Simulation summary

[PBEsol (partly with r²SCAN force constants) + T-matrix and Boltzmann transport] zinc blende Ge0.5Si0.5, Bi_Si defect, ordered cell, defect charge +1, scattering by free carriers not included (remark: the same calculation in r2SCAN missed its lab check on dopants that give free carriers; from a small supercell, whose images affect the defect strongly; the real, disordered material conducts heat much less well): defect concentration for a 10% reduction in lattice thermal conductivity at 300 K = 6.8e+17 per cm³, defect concentration for a 50% reduction in lattice thermal conductivity at 300 K = 3.4e+19 per cm³
[PBEsol on r²SCAN geometries] InN (P6_3mc), Tl substituting for In at the I1 intrinsic stacking fault on (0001), net charge 0 e (remark: not checked against measurements): ΔE_seg (site adjacent to the fault plane, nearest position, negative = segregation favored) = -0.014 eV, segregation energy at the lowest-energy site near the fault (negative = bound) = -0.023 eV